Calculated properties

[rev-vdW-DF2] CH3CH/Mo(321) adsorption system: minimum adsorbate–surface C–Mo distance = 2.17 Å, minimum adsorbate–surface H–Mo distance = 2.00 Å, longest intra-adsorbate C-H bond length = 1.16 Å, C–C bond length in the adsorbate = 1.52 Å